one Ni adatom on a diamond(111) surface whose top C atoms each carry one H
functional: transition-state theory on PBEsol
remark: the same calculation in r2SCAN+rVV10 missed its lab check on barriers; it has partly or wholly broken a bond of the surface; the prefactor is assumed, and may be tenfold off
rate per path of hopping in the easiest direction (25 °C): 2.8 s⁻¹
rate per path of hopping in the easiest direction (100 °C): 1100 s⁻¹
rate per path of hopping in the easiest direction (250 °C): 1e+06 s⁻¹
rate per path of hopping in the easiest direction (400 °C): 4.8e+07 s⁻¹

Rh(MeCp)(chd) adsorbed on Rh(211) precovered with 7.9 NH per nm², 1.78 nm² cell, chd: 1,3-cyclohexadiene
functional: optB88-vdW//rev-vdW-DF2
remark: the same calculation in rev-vdW-DF2 missed its lab check on clean surfaces; an adsorbate's ring lies on the surface, and has nearly left its metal; it binds differently on the clean surface
change in adsorption energy from the clean surface (positive if weaker): 1.85 eV

α-Al$_{2}$O$_{3}$ (0001) (hydroxylated, bridging OH: 15.3 nm⁻²), surface O atom (bonded to 2 Al, and to Ti of the adsorbate; level with the adsorbate-free surface's top heavy atom; one of 3 alike) beside the adsorbed product of the step O-H* + (O)2TiCl2* → (O)3TiCl* + HCl (earlier: TiCl4 binds at O-H and loses Cl as HCl, then the grafted group loses Cl as HCl to another O-H), coverage = 0.73/nm2
functional: HSE06 ΔSCF on r2SCAN+rVV10 geometries
remark: its lab check passed, but had no case like this; the product may have lower forms
core-level O 1s binding energy (from the vacuum level of the adsorbate-free surface, calibrated to one measured line): 534.43 eV
core-level O 1s binding-energy shift (relative to the substrate's own line): 0.28 eV

monoclinic HfO$_{2}$ (P2$_{1}$/c), complex of Li in an interstitial position and Lu replacing Hf ($\mathrm{Li_{i}}$–$\mathrm{Lu_{Hf}}$), charge +1, spin 1/2, about C1 symmetry, nucleus: O with 1 Li at 1.80 Å, 2 Hf at 2.05 to 2.16 Å and 1 Lu at 2.21 Å, 2.82 Å from the atom with the most spin
functional: DD-PBE0 on HSE06 geometries
isotropic ¹⁷O hyperfine coupling a: -9.50 MHz
axial ¹⁷O hyperfine coupling b (A∥ = a + 2b): -7.73 MHz
net spin on the atom (in its Voronoi cell): 0.043 electrons

Co (Fm$\bar{3}$m), (3 $\bar{1}$ 1)-oriented surface, vicinal to (100), no surface reconstruction
functional: RPBE on rescaled PBEsol geometries
remark: not checked against measurements
work function: 4.24 eV

gaseous W(OMe)3, name: trimethoxotungsten
functional: G0W0@ωB97X-D3(BJ)//ωB97X-D3(BJ)
remark: not checked against measurements
binding energy of occupied level 7 (counted from the highest, with levels of like energy grouped): 11.9 eV
binding energy of occupied level 8 (counted from the highest, with levels of like energy grouped): 12.2 eV
binding energy of occupied level 9 (counted from the highest, with levels of like energy grouped): 14.8 eV
binding energy of occupied level 10 (counted from the highest, with levels of like energy grouped): 15.2 eV
binding energy of occupied level 11 (counted from the highest, with levels of like energy grouped): 15.5 eV
binding energy of occupied level 12 (counted from the highest, with levels of like energy grouped): 15.5 eV

O vacancy with added N near the interface of monoclinic HfO$_{2}$(001) on amorphous SiO$_{2}$, distance to interface 1 = 1.5 Å, in m-HfO$_{2}$
functional: HSE06
remark: one site in one model; this method missed its lab check
isotropic N-14 hyperfine coupling of the atom with the most spin (charge state 0): 18.3 MHz

reaction N2H4* → 2 NH2* on Ru(0001) precovered with 3.1 Me-amd per nm², 1.59 nm² cell, Me-amd: N,N'-dimethylacetamidinate
functional: RPBE//rev-vdW-DF2
remark: not checked against measurements
reaction energy (each species adsorbed separately): -2.08 eV

reaction Sc(MeCp)2* → Sc(MeCp)* + (MeCp)* on Sc/Si-terminated ScSi(010) (axes c < a < b)
functional: r2SCAN+rVV10//rev-vdW-DF2
remark: this method puts whole depositions too far uphill
reaction energy (each species adsorbed separately): 0.70 eV

hexagonal La$_{2}$O$_{3}$, complex of H in an interstitial position and Zr replacing La ($\mathrm{H_{i}}$–$\mathrm{Zr_{La}}$), charge state 0, C1 symmetry, close to Cs
functional: HSE06 at r2SCAN's lattice
remark: the structure may be metastable in r2SCAN
mean distance from H to 2 La neighbours (for the defect's H, 70-site cell, one k-point): 2.485 Å

reaction TaBr$_{5}$* + H* → TaBr$_{4}$* + HBr* on Al-terminated Al$_{3}$Ta(110) precovered with 17.2 H per nm², surface cell area 1.4 nm²
functional: r2SCAN+rVV10//rev-vdW-DF2
remark: the same calculation in rev-vdW-DF2 missed its lab check on clean surfaces' barriers; the barrier may be too high, as the path starts above the reactants' lowest state; the layer rearranges into a higher form than its reference, and a lower one may exist; close to its periodic image, so may depend on the cell's size; the search may have missed a lower arrangement of the layer; may include a further rebuilding of the surface; the path's real top is probably higher; only an estimate, as no saddle converged; the clean surface's value is doubtful
energy of the transition state less that on the clean surface, both relative to the gas: 3.94 eV

the reaction N(CH3)2* → CH3NCH2* + H* on Si-terminated NbSi2(10-12) precovered with 5.9 C per nm², 1.53 nm² cell
functional: optB88-vdW//rev-vdW-DF2
remark: the same calculation in rev-vdW-DF2 missed its lab check on clean surfaces' barriers; the surface itself rearranges; the layer rearranges into a lower form than its reference; the layer has a lower arrangement that the search missed; counts from the reactant's rearranged layer; the top may be too high, as its layer is in a higher form than the reactant's; the search may have missed a lower arrangement of the layer; the layer is metastable; a lower path, on which other bonds change too, may exist; the barrier may be too low, as DFT didn't follow the whole path
activation barrier from the adsorbed reactant: 1.35 eV

amorphous In-Ga-O with In:Ga = 1:5, O atom (neighbours Ga at 1.86 Å (which has 4 O), Ga at 1.90 Å (4 O), In at 2.09 Å (5 O); 2.36 Å from the defect) at an O vacancy holding one H (charge +1; as H on metal; the missing O was bonded to 1 In and 2 Ga; nearest metals Ga at 1.7 Å, In at 2.1 Å, Ga at 2.3 Å, Ga at 3.2 Å and Ga at 3.4 Å)
functional: LAK ΔSCF on r2SCAN geometries
remark: not checked against measurements; a learned potential made the glass; without the cell's charged background, about 0.2 eV higher per unit of positive charge
core-level O 1s binding-energy shift (relative to its element's mean in the defect-free film): 0.61 eV

clean (100) facet of TiN, ordered monolayer of the sulfonic acid C10H5F17O3S (R-SO3H → RSO3* + ½ H2, R = 1H,1H,2H,2H-perfluorodecyl), grafting density 3.2 molecules/nm², 2 per simulation cell
functional: rev-vdW-DF2
remark: this kind of calculation missed its lab check
monolayer thickness (from the uncoated surface's top atom to the molecules', not counting H): 14.1 Å

amorphous In-Ga oxide (In:Ga = 1:1), nearest metal to an H on metal at an O vacancy holding two H (charge +2)
functional: HSE06 ΔSCF on r2SCAN geometries
remark: not checked against measurements; a learned potential made the glass; without the cell's charged background, about 0.2 eV higher per unit of positive charge; some sites aren't minima in HSE06
core-level Ga 2p binding-energy shift (relative to its element's mean in the defect-free film, mean over 7 sites where that is Ga): 0.34 eV
core-level Ga 2p binding-energy shift (relative to its element's mean in the defect-free film, lowest of 7 sites where that is Ga): 0.12 eV
core-level Ga 2p binding-energy shift (relative to its element's mean in the defect-free film, highest of 7 sites where that is Ga): 0.84 eV

the reaction SiI3* → SiI2* + I* on Ni/Si-terminated NiSi(010) (axes b < a < c)
functional: harmonic transition-state theory on rev-vdW-DF2
remark: this method missed its lab check on barriers; an adsorbate has partly split
log10 of the forward rate constant in s⁻¹ (200 °C): 10.4
log10 of the forward rate constant in s⁻¹ (300 °C): 10.7
log10 of the forward rate constant in s⁻¹ (400 °C): 10.9